Q: What does r2SCAN+rVV10 give for the band of the Si-O stretch of OH bonded to Si (mixed with the bend of OH bonded to Si; motion of the slab's own bonds; 5 modes per cell) at the reacting site before the step O-SiMe3* + Sn(NMe2)4 → O-Sn(NMe2)3* + SiMe3(NMe2) (earlier: SiMe3(NMe2) binds at O-H and loses NMe2 as HNMe2) on hydroxylated α-cristobalite SiO2(101) (single silanols, 4.9 OH/nm²) (in-plane cell area of 1.6 nm²) (remark: such values missed their lab check in r2SCAN+rVV10)?
A: The harmonic wavenumber of the band's lowest mode is 892 cm-1, the harmonic wavenumber of the band's highest mode is 983 cm-1, the harmonic wavenumber (as seen by a field normal to the surface) is 917 cm-1 and the harmonic wavenumber (as seen by a field parallel to the surface) is 931 cm-1.